Calculated properties

Formula, Space group, Theory, E_form [eV per atom]
Y6GaAs2Se3, C2/m, r²SCAN, -1.8
H7Mg2Pu, "P4_12_12, no. 92", r²SCAN, -0.4
CsCl-type MgRh, Pm-3m, r²SCAN, -0.5
CoFeIrNi, "Pmmm, no. 47", r²SCAN, -0.1
MoSnTi, "I4/mmm, no. 139", r²SCAN, -0.2
IrRhW2, "Pmm2, no. 25", r²SCAN, -0.2
YbYAgS3, C2/m, r²SCAN, -1.8
dhcp palladium, -, r²SCAN, 0.0
C2MgNaO6, "R-3, no. 148", r²SCAN, -1.8
C9H10EuN3O9, P-1, r2SCAN+rVV10, -0.8
CuInMgPt, "F-43m, no. 216", r²SCAN, -0.5
KPt2Sb2Th, "P-3m1, no. 164", r2SCAN+rVV10, -0.9
AgCl8H2Ru, "P-1, no. 2", r2SCAN+rVV10, -0.7
CrNi3Pt4, I4/mmm, r²SCAN, -0.2
Ba6Co11Ga2O26, P-3m1, r2SCAN+U, -1.9
LaTiRh, P4/nmm, r²SCAN, -0.6
AsSe2Zr2, "R-3m, no. 166", r2SCAN+rVV10, -1.5
AuGaMg4, "P4/mmm, no. 123", r²SCAN, -0.3
Cr2MnMoO8, "Cmmm, no. 65", r2SCAN+U, -2.1
C2H5N5, "P2_1/c, no. 14", r2SCAN+rVV10, 0.0
Al11IrY, "C2/m, no. 12", r²SCAN, -0.3
LaPd2Zn3, P6/mmm, r²SCAN, -0.6
P2Rh7Y3, "Cmmm, no. 65", r²SCAN, -1.0
Ir2P2Y, "P4/nmm, no. 129", r²SCAN, -1.1
Ag3CrF7, "Cmmm, no. 65", r2SCAN+U, -1.9
B8Ta3V, "P6/mmm, no. 191", r²SCAN, -0.7
Co2Fe5, "C2/m, no. 12", r²SCAN, -0.1
HfMn4Zr, "R3m, no. 160", r²SCAN, -0.1
Al3Cu2Fe2, "Cmmm, no. 65", r²SCAN, -0.2
Eu2H6Ni, "I4/mmm, no. 139", r²SCAN, -0.6
Cu2Pd9Sc, "P4/mmm, no. 123", r²SCAN, -0.3
C4H12Cl2CoN20, P4nc, r2SCAN+rVV10, -0.1